Computed values

Within DFT-HSE06, Ga3Al5O12 (space group C2/m, #12) is found to have a net moment of 0.00 μB per atom. MgZn9In2Te12 (space group R3m, #160) was studied in DFT-r2SCAN, where its net moment equals 0.00 μB per atom. Within r2SCAN+rVV10, BaHfSe3 (space group Pnma, #62) is found to have a net moment of 0.00 μB per atom. Within r2SCAN+rVV10, EuIn23As8Se23Br (space group Cm, #8) (remark: the magnetic order is undecided) is found to have a net moment of 0.12 μB per atom. Within DFT-r2SCAN, Ir3Pd13Sb16 (space group P-3m1, #164) is found to have a net moment of 0.00 μB per atom. Bi2CuHf4S11Cl (space group P21/m, #11) was studied in r2SCAN+rVV10, where its net moment equals 0.00 μB per atom. Within DFT-r2SCAN, Ta2Si3As (space group Cmcm, #63) is found to have a net moment of 0.00 μB per atom. Within DFT-r2SCAN, In3Si23 (space group Pm-3n, #223) is found to have a net moment of 0.00 μB per atom. Within r2SCAN+U, GaCrO3 (space group R32, #155) is found to have a net moment of 0.00 μB per atom. CaMnO3 (space group R-3c, #167) was studied in r2SCAN+U, where its net moment equals 0.00 μB per atom. Within r2SCAN+rVV10, WAs2Se2 (space group P3m1, #156) is found to have a net moment of 0.00 μB per atom. Within r2SCAN+U, Mg4CoV3P16O48 (space group P1, #1) (remark: the magnetic order is undecided) is found to have a net moment of 0.08 μB per atom. SrGe3 (space group R-3m, #166) was studied in r2SCAN+rVV10, where its net moment equals 0.00 μB per atom. Ag3BiCu3O8 (space group R-3m, #166) was studied in DFT-r2SCAN, where its net moment equals 0.06 μB per atom. Na2Zn7Sn2As8 (space group Pmmn, #59) was studied in r2SCAN+rVV10, where its net moment equals 0.00 μB per atom. Within vdW-DF-cx, K2La2Se3 (space group R-3m, #166) is found to have a net moment of 0.00 μB per atom.